Relaxed structures from a DFT study of interstitial Ti in Ga3AlAs4 (P-43m)

They can include metastable forms and reference structures, such as a clean host or a free molecule. Learned potentials proposed many of the starting structures, and made any amorphous part.

A periodic cell (Al6As24Ga18Ti, charge +4), relaxed in r2SCAN with forces of up to 0.13 eV/Å left:
49
Lattice="-5.6712 -5.6712 5.6712 -5.6712 5.6712 5.6712 -5.6712 0 -11.3425" pbc="T T T"
As -7.101 -1.403 -9.911
As -7.156 1.389 -7.067
Ga -8.513 -2.847 -5.842
Al -5.597 0.083 -5.746
Ga -8.544 2.852 -5.68
As -9.93 -4.26 -4.251
As -7.083 -1.408 -4.268
As -9.96 1.433 -4.285
As -4.272 1.387 -4.194
Ga -11.354 2.85 -2.867
Ga -11.519 -2.838 -2.834
Ti -8.5 -2.821 -2.843
Ga -2.801 -0.014 -2.816
Ga -8.506 0.17 -2.836
As -12.74 1.387 -1.478
As -9.927 -1.416 -1.406
As -4.219 -1.401 -1.384
As -7.052 1.433 -1.387
As -9.948 4.205 -1.395
Al -5.66 -0.007 0.008
Ga -8.468 2.852 0.006
Al -11.411 0.079 0.071
Ga -8.503 -2.844 0.167
As -12.735 -1.467 1.394
As -7.052 -1.402 1.443
As -9.855 1.389 1.396
As -4.273 1.421 1.414
As -7.085 4.266 1.42
Ga -5.671 -2.866 2.833
Ga -14.176 -0.154 2.835
Ga -2.87 -0.004 2.804
Ga -11.166 2.835 2.831
Ga -5.671 2.832 2.833
Ga -11.329 -2.821 2.865
Ga -8.469 -0.004 2.866
As -9.909 -1.406 4.24
As -4.29 -1.402 4.226
As -7.099 -4.224 4.261
As -12.758 1.415 4.255
As -7.066 1.421 4.256
Al -5.759 5.606 5.593
Ga -8.539 -2.852 5.676
Al -11.249 -0.064 5.747
Al -5.682 -0.007 5.663
Ga -8.471 2.82 5.665
As -7.12 -1.401 7.054
As -9.912 1.447 7.082
Ga -8.539 -0.014 8.483
As -9.927 -1.406 9.918

A periodic cell (Al6As24Ga18Ti, charge +2, atomic moments summing to 1.5 μB), relaxed in r2SCAN:
49
Lattice="-5.6712 -5.6712 5.6712 -5.6712 5.6712 5.6712 -5.6712 0 -11.3425" pbc="T T T"
As -7.085 -1.415 -9.911
As -7.087 1.424 -7.096
Ga -8.601 -2.695 -5.798
Al -5.671 0.044 -5.666
Ga -8.531 2.837 -5.7
As -9.902 -4.272 -4.252
As -7.091 -1.379 -4.256
As -9.932 1.423 -4.261
Ga -11.354 -2.834 -2.853
Ga -5.536 -2.687 -2.757
Ga -8.518 0.034 -2.841
Ga -2.798 0.024 -2.84
Ga -11.365 2.818 -2.848
As -9.868 -1.469 -1.478
As -12.782 1.393 -1.409
As -7.085 1.418 -1.429
As -4.18 -1.348 -1.345
As -10.002 4.173 -1.333
Al -11.262 -0.112 -0.09
Ga -8.487 -2.842 -0.004
Al -5.682 0.028 0.02
Ga -8.477 2.817 0.017
As -9.905 -4.25 1.417
As -12.755 -1.432 1.414
As -7.089 -1.419 1.4
As -9.931 1.394 1.419
As -4.252 1.439 1.412
As -7.09 4.261 1.413
Ti -12.8 1.444 1.461
Ga -5.694 -2.859 2.808
Ga -2.829 0.03 2.809
Ga -5.68 2.831 2.822
Ga -11.309 -2.836 2.852
Ga -14.287 -0.184 2.947
Ga -8.508 -0.044 2.852
As -4.326 -1.348 4.178
As -12.742 1.401 4.224
As -7.104 1.423 4.23
As -4.271 4.236 4.242
As -7.063 -4.25 4.271
As -9.909 -1.437 4.264
Ga -8.49 -2.841 5.673
Al -11.316 -0.03 5.664
Al -5.703 0.027 5.674
Ga -8.478 2.812 5.691
Al -5.661 5.639 5.66
As -7.083 -1.414 7.084
As -9.925 1.416 7.083
Ga -8.542 -0.042 8.496

A periodic cell (Al6As24Ga18Ti, atomic moments summing to 1.6 μB), relaxed in r2SCAN:
49
Lattice="-5.6712 -5.6712 5.6712 -5.6712 5.6712 5.6712 -5.6712 0 -11.3425" pbc="T T T"
As -7.086 1.436 -7.1
Ga -8.563 -2.722 -5.736
Al -11.351 0.015 -5.661
Al -5.662 0.051 -5.681
Ga -8.512 2.846 -5.674
As -9.955 -4.297 -4.258
As -7.079 -1.298 -4.268
As -9.936 1.43 -4.252
Ga -11.345 -2.841 -2.865
Ga -2.824 0.018 -2.855
Ga -5.61 -2.718 -2.782
Ga -8.512 0.033 -2.84
Ga -11.371 2.825 -2.837
As -9.872 -1.464 -1.476
As -4.207 -1.381 -1.38
As -12.758 1.373 -1.427
As -7.089 1.426 -1.417
As -9.976 4.203 -1.36
Al -11.249 -0.078 -0.098
Ga -8.477 -2.842 -0.005
Al -5.678 0.017 0.003
Ga -8.498 2.82 0.025
As -9.912 -4.234 1.411
As -12.743 -1.392 1.402
As -7.074 -1.421 1.409
As -9.916 1.374 1.407
As -4.254 1.428 1.413
Ti -12.789 1.46 1.447
As -7.087 4.245 1.424
Ga -5.679 -2.86 2.812
Ga -11.336 -2.825 2.837
Ga -8.512 -0.033 2.842
Ga -2.823 0.02 2.822
Ga -5.684 2.816 2.837
Ga -14.276 -0.1 2.939
As -4.292 -1.378 4.209
As -4.267 4.23 4.246
As -7.076 -4.26 4.252
As -9.916 -1.439 4.263
As -12.746 1.379 4.282
As -7.1 1.408 4.252
Ga -8.49 -2.85 5.666
Al -11.329 -0.033 5.673
Ga -8.498 2.804 5.689
Al -5.672 5.64 5.659
As -7.083 -1.42 7.075
As -9.926 1.399 7.09
As -7.098 4.245 7.088
Ga -8.521 -0.035 8.507

A periodic cell (Al6As24Ga18Ti, charge -2), relaxed in r2SCAN:
49
Lattice="-5.6712 -5.6712 5.6712 -5.6712 5.6712 5.6712 -5.6712 0 -11.3425" pbc="T T T"
Ga -8.485 0.003 -8.514
As -7.097 1.426 -7.084
Ga -8.568 -2.792 -5.724
Al -11.349 -0.005 -5.659
Al -5.676 0.018 -5.673
Ga -8.501 2.848 -5.658
As -7.077 -1.335 -4.256
As -9.937 1.428 -4.265
As -10.018 -4.282 -4.245
As -4.267 1.422 -4.247
Ga -11.371 -2.845 -2.858
Ga -8.499 0.021 -2.855
Ga -2.838 0.002 -2.865
Ga -5.617 -2.794 -2.755
Ga -14.173 -0.007 -2.82
Ga -11.335 2.835 -2.843
As -9.886 -1.47 -1.486
As -12.693 1.364 -1.452
As -4.219 -1.404 -1.385
As -7.079 1.422 -1.415
As -9.928 4.238 -1.396
As -7.096 -4.267 -1.294
Al -11.248 -0.058 -0.107
Ga -8.522 -2.838 0.016
Al -5.685 -0.003 -0.002
Ga -8.482 2.831 0.005
As -9.906 1.354 1.324
As -12.706 -1.399 1.366
As -7.093 -1.409 1.414
As -4.255 1.409 1.413
As -7.068 4.247 1.432
Ti -12.788 1.495 1.47
Ga -11.357 -2.825 2.827
Ga -5.692 -2.842 2.813
Ga -8.527 0.002 2.82
Ga -5.67 2.819 2.849
Ga -14.229 -0.02 2.911
As -7.095 -4.267 4.236
As -4.28 -1.403 4.227
As -9.931 -1.418 4.251
As -7.096 1.402 4.261
As -4.255 4.247 4.254
Ga -8.508 -2.844 5.651
Al -11.329 -0.011 5.687
Ga -8.492 2.817 5.698
Al -5.677 5.664 5.652
As -7.108 -1.418 7.073
As -9.919 1.406 7.105
As -7.082 4.253 7.078

A periodic cell (Al6As24Ga18Ti, charge -1, atomic moments summing to 1 μB), relaxed in r2SCAN:
49
Lattice="-5.6712 -5.6712 5.6712 -5.6712 5.6712 5.6712 -5.6712 0 -11.3425" pbc="T T T"
As -7.087 1.432 -7.102
Ga -8.564 -2.733 -5.728
Al -5.658 0.044 -5.686
Ga -8.515 2.838 -5.678
As -9.972 -4.273 -4.26
As -7.074 -1.312 -4.273
As -9.944 1.432 -4.258
Ga -11.35 -2.835 -2.863
Ga -8.505 0.038 -2.853
Ga -2.823 0.011 -2.857
Ga -5.62 -2.731 -2.778
Ga -14.185 -0.031 -2.825
Ga -11.373 2.824 -2.835
As -9.871 -1.455 -1.48
As -4.212 -1.383 -1.383
As -12.752 1.374 -1.415
As -7.086 1.425 -1.414
As -9.959 4.206 -1.374
Al -11.262 -0.09 -0.084
Ga -8.483 -2.834 -0.001
Al -5.679 0.011 0.004
Ga -8.499 2.816 0.027
As -9.91 -4.24 1.412
As -12.718 -1.438 1.374
As -7.077 -1.41 1.416
As -1.424 -1.418 1.41
As -9.929 1.373 1.401
As -4.252 1.426 1.41
As -7.082 4.249 1.425
Ti -12.807 1.443 1.468
Ga -5.676 -2.853 2.811
Ga -11.333 -2.831 2.837
Ga -8.519 -0.024 2.836
Ga -2.82 0.016 2.82
Ga -5.684 2.821 2.839
Ga -14.244 -0.103 2.914
As -7.076 -4.263 4.244
As -4.289 -1.377 4.216
As -4.268 4.237 4.249
As -9.921 -1.429 4.265
As -12.741 1.402 4.306
As -7.102 1.407 4.253
Ga -8.489 -2.844 5.659
Al -11.332 -0.022 5.677
Al -5.684 0.01 5.68
Ga -8.501 2.809 5.693
Al -5.671 5.652 5.663
As -7.093 -1.413 7.075
As -9.922 1.395 7.097

A periodic cell (Al6As24Ga18Ti, charge +1, atomic moments summing to 2.1 μB), relaxed in r2SCAN:
49
Lattice="-5.6712 -5.6712 5.6712 -5.6712 5.6712 5.6712 -5.6712 0 -11.3425" pbc="T T T"
As -7.084 -1.416 -9.919
As -7.091 1.421 -7.088
Ga -8.61 -2.746 -5.779
Al -5.671 0.024 -5.669
Ga -8.521 2.842 -5.686
As -9.956 -4.268 -4.26
As -7.083 -1.392 -4.262
As -9.927 1.422 -4.257
Ga -11.366 -2.841 -2.851
Ga -8.504 0.017 -2.847
Ga -2.813 0.019 -2.849
Ga -11.357 2.82 -2.847
Ga -5.556 -2.741 -2.741
As -9.874 -1.472 -1.478
As -4.191 -1.363 -1.359
As -12.762 1.391 -1.425
As -7.083 1.419 -1.428
As -9.972 4.194 -1.362
Al -11.253 -0.089 -0.096
Ga -8.492 -2.842 0.004
Al -5.682 0.02 0.014
Ga -8.48 2.821 0.012
As -9.917 -4.249 1.415
As -12.744 -1.422 1.401
As -7.093 -1.411 1.41
Ti -12.788 1.447 1.449
As -9.915 1.391 1.404
As -4.251 1.433 1.411
As -7.084 4.255 1.419
Ga -11.324 -2.83 2.841
Ga -5.689 -2.849 2.808
Ga -2.825 0.023 2.814
Ga -5.678 2.828 2.83
Ga -14.27 -0.106 2.932
Ga -8.514 -0.023 2.851
As -4.309 -1.361 4.193
As -7.097 1.417 4.244
As -4.269 4.24 4.246
As -7.076 -4.25 4.252
As -9.915 -1.431 4.261
As -12.739 1.405 4.281
Ga -8.494 -2.839 5.666
Al -11.318 -0.023 5.675
Al -5.692 0.019 5.681
Ga -8.483 2.815 5.693
Al -5.673 5.651 5.652
As -7.094 -1.411 7.085
As -9.923 1.414 7.089
Ga -8.534 -0.025 8.507

A periodic cell (Al6As24Ga18Ti, charge +3, atomic moments summing to 0.8 μB), relaxed in r2SCAN:
49
Lattice="-5.6712 -5.6712 5.6712 -5.6712 5.6712 5.6712 -5.6712 0 -11.3425" pbc="T T T"
As -7.074 -1.41 -9.908
As -7.088 1.413 -7.084
Ga -8.633 -2.698 -5.844
Al -5.67 0.027 -5.661
Ga -8.54 2.836 -5.71
As -9.889 -4.25 -4.265
As -12.754 -1.415 -4.256
As -7.094 -1.439 -4.254
As -9.923 1.412 -4.267
As -4.241 1.411 -4.249
Ga -11.349 2.815 -2.86
Ga -11.367 -2.831 -2.836
Ga -8.514 0.022 -2.844
Ga -2.786 0.028 -2.845
Ga -5.505 -2.687 -2.709
As -9.864 -1.472 -1.48
As -12.786 1.403 -1.397
As -7.086 1.412 -1.436
As -4.16 -1.324 -1.326
As -10 4.173 -1.341
Al -11.268 -0.124 -0.097
Ga -8.502 -2.836 0.012
Al -5.689 0.032 0.025
Ga -8.477 2.817 0.005
As -12.75 -1.435 1.408
As -7.1 -1.411 1.403
As -9.964 1.407 1.427
As -4.251 1.44 1.409
As -7.093 4.255 1.411
Ti -12.813 1.454 1.469
Ga -5.698 -2.857 2.806
Ga -2.821 0.037 2.799
Ga -5.679 2.829 2.818
Ga -11.302 -2.839 2.862
Ga -14.27 -0.187 2.943
Ga -8.517 -0.041 2.862
As -4.34 -1.324 4.158
As -12.728 1.421 4.224
As -7.107 1.427 4.224
As -4.272 4.234 4.238
As -7.061 -4.245 4.273
As -9.91 -1.439 4.267
Al -5.658 5.638 5.649
Ga -8.489 -2.842 5.674
Al -11.306 -0.034 5.672
Al -5.711 0.031 5.675
Ga -8.47 2.812 5.694
As -9.922 1.422 7.086
Ga -8.549 -0.046 8.495

A periodic cell (Al6As24Ga18Ti, charge +4), relaxed in r2SCAN:
49
Lattice="-5.6712 -5.6712 5.6712 -5.6712 5.6712 5.6712 -5.6712 0 -11.3425" pbc="T T T"
Ti -5.69 0.025 -8.5
As -7.117 1.43 -7.06
Ga -8.438 -2.719 -5.765
Ga -8.629 2.961 -5.56
Al -5.688 0.011 -5.495
As -9.944 -4.238 -4.258
As -9.926 1.387 -4.251
As -7.133 -1.43 -4.192
Ga -5.677 -2.838 -2.808
Ga -11.371 -2.663 -2.824
Ga -8.518 0.019 -2.793
Ga -2.864 -0.006 -2.825
Ga -11.361 2.708 -2.819
As -7.086 -4.221 -1.367
As -9.922 -1.393 -1.379
As -4.292 -1.381 -1.413
As -12.803 1.385 -1.394
As -7.092 1.431 -1.421
As -9.948 4.262 -1.388
Ga -8.523 -2.825 0.025
Al -11.339 0.024 0.016
Al -5.714 -0.005 0.02
Ga -8.406 2.739 0.131
As -12.726 -1.421 1.424
As -7.124 -1.405 1.425
As -1.44 -1.413 1.422
As -9.958 1.429 1.445
As -4.301 1.448 1.397
As -7.1 4.289 1.441
As -9.918 -4.22 1.456
Ga -5.726 -2.828 2.817
Ga -8.535 -0.01 2.844
Ga -3.019 0.012 2.84
Ga -5.717 2.828 2.832
Ga -11.332 -2.825 2.878
Ga -14.037 0.015 2.862
As -7.147 -4.222 4.234
As -7.106 1.422 4.248
As -9.939 -1.402 4.272
As -4.338 -1.421 4.275
Ga -8.647 2.743 5.557
Ga -8.543 -2.828 5.667
Al -11.345 -0.004 5.683
Al -5.724 0.025 5.684
As -7.145 -1.394 7.073
As -9.96 1.438 7.114
Ga -8.539 0.022 8.485
As -9.935 -1.423 9.881
Al -11.375 0.015 11.19

A periodic cell (Al6As24Ga18Ti, charge +3, atomic moments summing to 0.8 μB), relaxed in r2SCAN:
49
Lattice="-5.6712 -5.6712 5.6712 -5.6712 5.6712 5.6712 -5.6712 0 -11.3425" pbc="T T T"
As -7.134 1.391 -7.068
Ga -8.521 -2.838 -5.817
Al -5.592 0.064 -5.734
Ga -8.538 2.843 -5.678
As -9.955 -4.278 -4.278
As -7.063 -1.387 -4.279
As -9.951 1.429 -4.275
As -4.259 1.395 -4.206
Ga -11.351 2.845 -2.861
Ga -11.495 -2.839 -2.84
Ti -8.495 -2.832 -2.839
Ga -2.802 -0.013 -2.823
Ga -8.501 0.146 -2.832
As -12.756 1.404 -1.466
As -9.945 -1.396 -1.382
As -4.224 -1.403 -1.394
As -7.06 1.436 -1.391
As -9.935 4.212 -1.404
Al -5.66 -0.001 0.007
Al -11.422 0.061 0.05
Ga -8.48 2.844 0.01
Ga -8.512 -2.823 0.153
As -12.744 -1.463 1.401
As -7.058 -1.398 1.442
As -1.434 -1.419 1.429
As -9.88 1.384 1.394
As -4.261 1.425 1.413
As -7.083 4.263 1.415
Ga -5.665 -2.854 2.834
Ga -14.172 -0.137 2.832
Ga -2.857 0 2.806
Ga -11.183 2.836 2.824
Ga -5.669 2.833 2.829
Ga -11.33 -2.83 2.857
Ga -8.481 -0.003 2.862
As -9.911 -1.416 4.24
As -4.278 -1.394 4.229
As -7.096 -4.23 4.252
As -12.741 1.394 4.283
As -7.075 1.425 4.25
Al -5.762 5.612 5.61
Ga -8.528 -2.848 5.669
Al -11.254 -0.053 5.732
Al -5.683 0 5.662
Ga -8.483 2.819 5.665
As -7.117 -1.401 7.062
As -9.908 1.439 7.089
Ga -8.536 -0.013 8.497
As -9.931 -1.411 9.925

A periodic cell (Al6As24Ga18Ti, charge +3, atomic moments summing to 0.8 μB), relaxed in r2SCAN:
49
Lattice="-5.6712 -5.6712 5.6712 -5.6712 5.6712 5.6712 -5.6712 0 -11.3425" pbc="T T T"
Ti -5.652 -0.003 -8.495
As -7.107 1.424 -7.02
Ga -8.4 -2.753 -5.753
Ga -8.609 2.908 -5.589
Al -5.665 0.012 -5.516
As -9.891 -4.234 -4.272
As -9.904 1.355 -4.251
As -7.082 -1.447 -4.195
Ga -11.335 -2.722 -2.814
Ga -8.49 -0.014 -2.798
Ga -2.82 -0.027 -2.817
Ga -11.328 2.697 -2.831
Ga -5.636 2.816 -2.801
As -9.898 -1.416 -1.377
As -4.259 -1.41 -1.415
As -12.765 1.364 -1.404
As -7.067 1.403 -1.42
As -9.903 4.21 -1.375
Ga -8.491 -2.847 0.023
Al -11.317 -0.003 0.021
Al -5.676 -0.022 0.013
Ga -8.4 2.746 0.103
As -12.713 -1.46 1.414
As -7.087 -1.423 1.42
As -9.917 1.4 1.441
As -4.267 1.424 1.405
As -7.066 4.259 1.445
As -9.881 -4.248 1.458
Ga -5.694 -2.85 2.818
Ga -14.027 -0.01 2.841
Ga -8.496 -0.03 2.848
Ga -2.955 -0.007 2.836
Ga -5.687 2.806 2.843
Ga -11.311 2.805 2.861
As -7.11 -4.236 4.245
As -4.25 4.238 4.217
As -9.917 -1.422 4.269
As -4.29 -1.448 4.268
As -12.734 1.419 4.291
As -7.087 1.405 4.263
Ga -8.612 2.743 5.603
Ga -8.517 -2.842 5.67
Al -11.327 -0.028 5.683
Al -5.691 -0.009 5.678
As -7.102 -1.426 7.079
As -9.941 1.397 7.117
As -7.1 4.211 7.066
Ga -8.505 -0.012 8.487
Al -11.353 -0.005 11.222

A periodic cell (Al6As24Ga18Ti, charge +4), relaxed in r2SCAN:
49
Lattice="-5.6712 -5.6712 5.6712 -5.6712 5.6712 5.6712 -5.6712 0 -11.3425" pbc="T T T"
As -7.117 1.401 -7.147
Al -5.672 -0.035 -5.867
Ga -8.611 -2.97 -5.822
Ga -8.511 2.799 -5.717
As -9.929 -4.278 -4.27
As -7.082 -1.455 -4.294
As -9.937 1.4 -4.316
As -4.242 1.39 -4.302
As -12.737 4.247 -4.268
Ga -11.371 -2.879 -2.897
Ga -8.661 -0.035 -2.869
Ti -5.661 -0.015 -2.872
Ga -2.666 -0.029 -2.852
Ga -11.353 2.781 -2.882
As -12.747 1.378 -1.467
As -9.9 4.205 -1.509
As -9.985 -1.469 -1.439
As -4.25 -1.454 -1.431
As -7.087 1.386 -1.428
Ga -8.408 -2.758 -0.134
Al -11.365 -0.017 -0.029
Al -5.66 -0.035 0.136
Ga -8.601 2.92 0.07
As -7.101 -1.476 1.443
As -12.783 -1.438 1.358
As -9.893 1.341 1.379
As -4.221 1.408 1.417
As -7.024 4.204 1.385
Ga -5.642 -2.885 2.824
Ga -11.342 -2.707 2.807
Ga -14.173 -0.018 2.77
Ga -8.49 -0.029 2.841
Ga -2.835 -0.048 2.804
Ga -11.328 2.665 2.808
Ga -5.631 2.802 2.844
As -4.258 -1.426 4.219
As -12.77 1.345 4.237
As -7.068 1.388 4.211
As -4.235 4.228 4.233
As -7.057 -4.265 4.261
As -9.894 -1.439 4.255
Al -11.309 -0.019 5.649
Al -5.685 -0.048 5.648
Al -5.644 5.625 5.642
Ga -8.494 -2.873 5.656
Ga -8.376 2.704 5.762
As -7.092 -1.45 7.052
As -9.924 1.387 7.073
Ga -8.502 -0.054 8.471

A periodic cell (Al6As24Ga18Ti, charge +3, atomic moments summing to 0.8 μB), relaxed in r2SCAN:
49
Lattice="-5.6712 -5.6712 5.6712 -5.6712 5.6712 5.6712 -5.6712 0 -11.3425" pbc="T T T"
Ga -8.492 -0.047 -8.513
As -7.092 1.386 -7.123
As -9.908 4.23 -7.098
Ga -8.53 -2.89 -5.708
Al -5.692 -0.038 -5.717
Ga -8.501 2.78 -5.707
Al -11.262 -0.094 -5.645
As -9.938 -4.286 -4.29
As -7.121 -1.443 -4.316
As -9.92 1.396 -4.282
As -4.289 1.391 -4.312
As -12.74 4.235 -4.265
Ga -11.35 -2.882 -2.871
Ga -5.834 -2.886 -2.876
Ga -8.539 -0.056 -2.882
Ga -2.842 0.11 -2.869
Ga -11.349 2.781 -2.874
Ga -5.689 2.798 -2.891
As -9.938 -1.45 -1.454
As -12.777 1.4 -1.46
As -7.095 1.361 -1.494
As -9.962 4.239 -1.478
As -4.285 -1.435 -1.421
Ga -8.538 2.791 -0.184
Al -11.443 -0.099 -0.1
Ga -8.546 -2.868 -0.043
Al -5.757 0.019 0.019
As -12.78 -1.464 1.394
As -7.08 -1.506 1.366
As -9.963 1.348 1.357
As -4.217 1.346 1.363
As -7.077 4.247 1.354
Ga -5.667 -2.876 2.82
Ga -8.511 -0.182 2.796
Ga -14.206 -0.048 2.771
Ti -8.506 2.801 2.794
Ga -5.524 2.8 2.791
As -7.071 -4.275 4.246
As -9.946 -1.501 4.232
As -4.25 -1.462 4.207
As -12.815 1.347 4.24
As -7.078 1.353 4.245
Ga -8.488 -2.865 5.649
Al -11.273 0.022 5.575
Al -5.669 5.634 5.646
Ga -8.518 2.81 5.784
As -7.09 -1.449 7.055
As -9.936 1.356 7.097
Ga -8.488 -0.054 8.484

A periodic cell (Al6As24Ga18Ti, charge +3, atomic moments summing to 0.8 μB), relaxed in r2SCAN:
49
Lattice="-5.6712 -5.6712 5.6712 -5.6712 5.6712 5.6712 -5.6712 0 -11.3425" pbc="T T T"
Al -5.65 0.015 -11.168
As -7.088 -1.427 -9.848
Ga -8.499 0.001 -8.445
As -7.068 1.415 -7.069
As -9.901 -1.413 -7.032
As -9.909 4.217 -7.026
Ga -8.488 -2.834 -5.629
Al -11.313 0.004 -5.629
Al -5.675 -0.014 -5.643
Ga -8.399 2.762 -5.553
As -9.883 -4.228 -4.194
As -12.711 -1.436 -4.219
As -7.086 -1.41 -4.232
As -9.913 1.41 -4.214
Ga -11.308 -2.84 -2.774
Ga -5.694 -2.84 -2.834
Ga -14.043 0.013 -2.793
Ga -8.5 -0.023 -2.803
Ga -2.967 0.012 -2.805
Ga -11.312 2.82 -2.803
Ga -5.687 2.82 -2.813
As -7.113 -4.23 -1.412
As -9.914 -1.412 -1.376
As -4.289 -1.444 -1.381
As -12.728 1.437 -1.36
As -7.079 1.409 -1.397
As -9.934 4.269 -1.402
Ga -8.589 2.766 -0.062
Ga -8.508 -2.832 0.022
Al -11.321 -0.009 0.034
Al -5.685 0.002 0.023
As -9.94 -4.236 1.421
As -7.1 -1.409 1.43
As -4.234 1.371 1.441
As -7.098 4.219 1.426
As -12.736 -1.397 1.463
As -9.928 1.424 1.458
Ga -8.514 0.003 2.839
Ga -5.666 -2.72 2.869
Ga -14.171 -0.017 2.869
Ga -5.674 2.701 2.863
As -9.914 -1.434 4.243
As -7.11 -4.243 4.325
As -7.097 1.365 4.295
Al -11.342 0.018 5.563
Ga -8.398 2.924 5.616
Ga -8.591 -2.747 5.793
As -9.889 1.435 7.063
Ti -11.326 0.012 8.536

A periodic cell (Al12As48Ga36Ti, charge +2, atomic moments summing to 1.6 μB), relaxed in r2SCAN:
97
Lattice="5.6712 11.3425 5.6712 5.6712 5.6712 -11.3425 -5.6712 11.3425 -5.6712" pbc="T T T"
Ga 2.687 16.826 -14.031
As 4.254 24.106 -12.754
As 1.317 15.485 -12.658
Al 5.652 11.358 -11.317
Ga 2.86 14.133 -11.292
Al -0.027 17.028 -11.303
Ga 2.818 19.866 -11.342
Al 5.648 22.701 -11.315
As 4.253 9.913 -9.929
As 1.407 12.737 -9.913
As 7.086 12.762 -9.924
As -1.432 15.586 -9.917
As 4.251 15.603 -9.919
As 1.419 18.437 -9.93
As 7.077 18.424 -9.925
As 4.251 21.258 -9.923
Ga 5.677 8.523 -8.487
Ga 2.861 11.347 -8.513
Ga 8.478 11.361 -8.471
Ga 0.023 14.194 -8.505
Ga 5.678 14.182 -8.501
Ga 2.845 17.028 -8.507
Ga 8.502 16.997 -8.506
Ga 0.002 19.846 -8.501
Ga 5.671 19.843 -8.501
Ga 2.821 22.669 -8.51
Ga 8.5 22.677 -8.5
Ga 5.62 25.47 -8.522
As 4.267 7.076 -7.097
As 1.477 9.853 -7.146
As 7.075 9.938 -7.075
As -1.408 12.742 -7.086
As 4.255 12.765 -7.085
As 1.426 15.608 -7.098
As 7.087 15.594 -7.087
As 4.26 18.429 -7.085
As 9.921 18.42 -7.081
As 1.415 21.259 -7.091
As 7.087 21.264 -7.088
As 4.236 24.075 -7.08
Al 0.105 11.244 -5.771
Ga -2.915 14.309 -5.799
Ga 2.87 8.481 -5.657
Al 5.667 11.356 -5.657
Ga 2.839 14.197 -5.693
Ga 8.503 14.178 -5.668
Al 0.021 17.015 -5.688
Al 5.67 17.002 -5.677
Ga 2.833 19.841 -5.678
Ga 8.499 19.837 -5.672
Al 5.668 22.668 -5.671
As 1.408 7.093 -4.264
As 4.26 9.925 -4.255
As 1.417 12.744 -4.262
As 7.088 12.764 -4.253
As 4.253 15.59 -4.258
As 9.923 15.601 -4.251
As 1.411 18.431 -4.26
As 7.088 18.414 -4.265
As 4.249 21.262 -4.256
As -1.428 9.942 -4.246
As -4.234 12.741 -4.237
Ti -1.466 12.778 -4.199
As -1.426 15.63 -4.244
Ga 2.85 5.695 -2.851
Ga 2.861 17.037 -2.859
Ga 5.66 19.818 -2.865
Ga 0.023 8.505 -2.814
Ga 2.852 11.313 -2.813
Ga 5.671 14.173 -2.836
Ga 0.136 14.311 -2.755
Ga 8.501 17.006 -2.832
Ga -0.011 19.836 -2.844
Ga 2.812 22.655 -2.848
As 1.342 4.311 -1.486
As -1.417 7.089 -1.421
As 4.257 7.085 -1.411
As 1.426 9.919 -1.409
As -1.435 12.741 -1.439
As 4.262 12.753 -1.417
As 7.087 15.593 -1.419
As 4.264 18.433 -1.408
As 1.404 21.261 -1.429
As 1.489 15.659 -1.343
Ga 2.846 8.497 0.012
Al 0.012 11.317 0.001
Al 5.672 11.321 -0.002
Ga 2.863 14.141 0.03
Ga 8.499 14.167 -0.005
Al 5.674 16.999 -0.001
Ga 2.815 19.844 -0.024
Al 0 22.66 -0.011
As 4.252 9.922 1.418
As 7.083 12.753 1.409
As 4.25 15.601 1.421
As 1.421 18.437 1.42
Ga 5.64 14.14 2.811
